Computed values

According to HSE06 on r2SCAN geometries, an In atom (bonded to 6 O; to 4 O without the defect; 2.80 Å from the defect) at interstitial H (charge +1; as a hydroxyl; nearest metals In at 2.6 Å, In at 2.8 Å, In at 2.8 Å, Ga at 3.3 Å and In at 3.6 Å) in amorphous In-Ga oxide (In:Ga = 2:1) (remark: such values missed their lab check, which had only other elements; a learned potential made the glass) has a quadrupole coupling constant C_Q of ¹¹⁵In of -200 MHz. At the HSE06 on r2SCAN geometries level, an In atom (neighbours O at 2.08, 2.10, 2.17, 2.19 and 2.23 Å; nearest metal Zn at 3.15 Å; 2.33 Å from the defect) at an O vacancy (charge +2; the missing O was bonded to 2 In and 1 Zn; nearest metals Zn at 1.9 Å, In at 2.2 Å, In at 2.3 Å, In at 3.2 Å and In at 3.5 Å) in amorphous In-Ga-Zn oxide (In:Ga:Zn = 10:1:1) (remark: such values missed their lab check, which had only other elements; a learned potential made the glass) shows a quadrupole coupling constant C_Q of ¹¹⁵In of 238 MHz and an EFG tensor asymmetry of 0.31. According to LAK on r2SCAN geometries, an In atom (bonded to 5 O at 2.06 to 2.25 Å) in a-InZnO (In:Zn = 5:1) (quenched, defect-free, sample ID 7) (remark: such values missed their lab check, which had only other elements; a learned potential made the glass) has a quadrupole coupling constant C_Q of ¹¹⁵In of -247 MHz. At the HSE06 on r2SCAN geometries level, an In atom (bonded to 6 O; 3.56 Å from the defect) at an O vacancy holding one H (charge -1; as H on metal; the missing O was bonded to 1 Ga and 2 Zn; nearest metals Zn at 1.4 Å, Ga at 1.8 Å, Zn at 2.0 Å, Zn at 3.4 Å and In at 3.6 Å) in amorphous indium gallium zinc oxide with an atomic ratio of In:Ga:Zn = 1:1:4 (remark: such values missed their lab check, which had only other elements; a learned potential made the glass; it may ionize in a larger cell; metals trap two of the electrons, and in HSE06 such forms are almost never as stable as charge +1) shows a quadrupole coupling constant C_Q of ¹¹⁵In of -126 MHz. At the HSE06 on r2SCAN geometries level, an In atom (with a share of the trapped electrons; neighbours O at 2.12, 2.37, 2.39, 2.40 and 2.50 Å; nearest metal Zn at 2.70 Å; 2.66 Å from the defect) at interstitial H (charge -1; as a hydroxyl; nearest metals Zn at 2.5 Å, Zn at 2.5 Å, In at 2.7 Å, Ga at 2.7 Å and Zn at 3.2 Å) in amorphous In-Ga-Zn oxide (In:Ga:Zn = 2:1:3) (remark: such values missed their lab check, which had only other elements; a learned potential made the glass; it may ionize in a larger cell; metals trap two of the electrons, and in HSE06 such forms are almost never as stable as charge +1) shows a quadrupole coupling constant C_Q of ¹¹⁵In of -244 MHz and an EFG tensor asymmetry of 0.38. At the HSE06 on r2SCAN geometries level, an In atom (bonded to 5 O; to 6 O without the defect; 2.50 Å from the defect) at an O vacancy (charge 0; the missing O was bonded to 2 In and 2 Zn; nearest metals In at 1.5 Å, Zn at 1.9 Å, Zn at 2.4 Å, In at 2.5 Å and Zn at 2.9 Å) in amorphous In-Zn oxide (In:Zn = 1:2) (remark: such values missed their lab check, which had only other elements; a learned potential made the glass; includes a lasting rearrangement of the glass) shows a quadrupole coupling constant C_Q of ¹¹⁵In of 249 MHz. At the LAK on r2SCAN geometries level, an In atom (bonded to 5 O; 3.91 Å from the defect) at interstitial H (charge -1; as H on metal; nearest metals In at 1.9 Å, In at 2.7 Å, In at 2.9 Å, In at 3.1 Å and In at 3.2 Å) in amorphous In2O3 (a-In2O3) (remark: such values missed their lab check, which had only other elements; a learned potential made the glass; usually not the lowest form at this charge) shows a quadrupole coupling constant C_Q of ¹¹⁵In of 263 MHz. According to LAK on r2SCAN geometries, an In atom (bonded to 6 O; 3.60 Å from the defect) at an O vacancy holding one H (charge +1; as H on metal; the missing O was bonded to 3 In and 1 Zn; nearest metals Zn at 1.8 Å, In at 2.2 Å, In at 2.3 Å, In at 2.8 Å and In at 2.9 Å) in a-InZnO (In:Zn = 1:1) (remark: such values missed their lab check, which had only other elements; a learned potential made the glass) has a quadrupole coupling constant C_Q of ¹¹⁵In of 229 MHz. At the DFT-r2SCAN level, an In atom (bonded to 5 O; 3.81 Å from the defect) at interstitial H (charge -1; as H on metal; nearest metals Zn at 1.7 Å, In at 1.8 Å, In at 2.6 Å, In at 3.3 Å and Ga at 3.7 Å) in amorphous indium gallium zinc oxide with an atomic ratio of In:Ga:Zn = 3:2:1 (remark: such values missed their lab check, which had only other elements; a learned potential made the glass; usually not the lowest form at this charge) shows a quadrupole coupling constant C_Q of ¹¹⁵In of 201 MHz and an EFG tensor asymmetry of 0.54. At the HSE06 on r2SCAN geometries level, an In atom (bonded to 6 O; 3.86 Å from the defect) at an O vacancy holding one H (charge -1; as H on metal; the missing O was bonded to 4 In; nearest metals In at 1.9 Å, In at 1.9 Å, In at 2.2 Å, In at 2.7 Å and In at 3.9 Å) in amorphous In-Ga-Zn oxide (In:Ga:Zn = 4:1:1) (remark: such values missed their lab check, which had only other elements; a learned potential made the glass; it may ionize in a larger cell; metals trap two of the electrons, and in HSE06 such forms are almost never as stable as charge +1) shows a quadrupole coupling constant C_Q of ¹¹⁵In of -201 MHz. According to HSE06 on r2SCAN geometries, an In atom (with a share of the trapped electrons; neighbours O at 2.08, 2.11, 2.13 and 2.28 Å; nearest metal In at 2.94 Å; 1.83 Å from the defect) at an O vacancy (charge 0; the missing O was bonded to 3 In; nearest metals In at 1.6 Å, In at 1.8 Å, In at 2.3 Å, Ga at 3.6 Å and In at 3.8 Å) in a-InGaO (In:Ga = 3:1) (remark: such values missed their lab check, which had only other elements; a learned potential made the glass; the sign means little, as η is near 1) has a quadrupole coupling constant C_Q of ¹¹⁵In of -126 MHz and an EFG tensor asymmetry of 0.90. According to r2SCAN with semicore states, an In atom (bonded to 5 O at 2.06 to 2.34 Å) in a-InZnO (In:Zn = 2:1) (quenched, defect-free, sample ID 3) (remark: such values missed their lab check, which had only other elements; a learned potential made the glass) has a quadrupole coupling constant C_Q of ¹¹⁵In of -259 MHz. At the DFT-r2SCAN level, an In atom (bonded to 6 O; 3.96 Å from the defect) at interstitial H (charge +1; as a hydroxyl; nearest metals Ga at 2.4 Å, In at 2.6 Å, Ga at 2.6 Å, In at 2.9 Å and In at 2.9 Å) in amorphous indium gallium zinc oxide with an atomic ratio of In:Ga:Zn = 3:1:1 (remark: such values missed their lab check, which had only other elements; a learned potential made the glass; the sign means little, as η is near 1) shows a quadrupole coupling constant C_Q of ¹¹⁵In of -221 MHz and an EFG tensor asymmetry of 0.93. At the r2SCAN with semicore states level, an In atom (bonded to 5 O at 2.04 to 2.24 Å) in amorphous indium gallium zinc oxide with an atomic ratio of In:Ga:Zn = 1:3:2 (quenched, defect-free, sample ID 8) (remark: such values missed their lab check, which had only other elements; a learned potential made the glass) shows a quadrupole coupling constant C_Q of ¹¹⁵In of 289 MHz. At the LAK on r2SCAN geometries level, an In atom (bonded to 6 O; to 5 O without the defect; 2.70 Å from the defect) at interstitial H (charge -1; as a hydroxyl; nearest metals Zn at 2.6 Å, Zn at 2.7 Å, In at 2.7 Å, Ga at 3.0 Å and Zn at 3.2 Å) in amorphous indium gallium zinc oxide with an atomic ratio of In:Ga:Zn = 2:1:2 (remark: such values missed their lab check, which had only other elements; a learned potential made the glass; it may ionize in a larger cell; metals trap two of the electrons, and in HSE06 such forms are almost never as stable as charge +1; includes a lasting rearrangement of the glass) shows a quadrupole coupling constant C_Q of ¹¹⁵In of -235 MHz. According to HSE06 on r2SCAN geometries, an In atom (bonded to 6 O; 3.62 Å from the defect) at interstitial H (charge -1; as H on metal; nearest metals Ga at 1.7 Å, Zn at 1.7 Å, Ga at 2.5 Å, In at 3.5 Å and In at 3.6 Å) in amorphous indium gallium zinc oxide with an atomic ratio of In:Ga:Zn = 2:3:1 (remark: such values missed their lab check, which had only other elements; a learned potential made the glass; usually not the lowest form at this charge; includes a lasting rearrangement of the glass; the sign means little, as η is near 1) has a quadrupole coupling constant C_Q of ¹¹⁵In of -196 MHz.